Computed values

DFT-r2SCAN predicts that CaGdSeS (space group P4mm) (remark: not the ground state) has a calculated energy band gap of 0.00 eV.

HSE06+D3(BJ) gives C4H21NO6 (space group P21/m) (at 1 GPa) a calculated energy band gap of 6.29 eV.

r2SCAN0 predicts that monoclinic AgCuGa2Te3Se (space group Pc, no. 7) has a calculated energy band gap of 1.19 eV.

HISS gives PtSe (space group R-3m) a calculated energy band gap of 0.00 eV.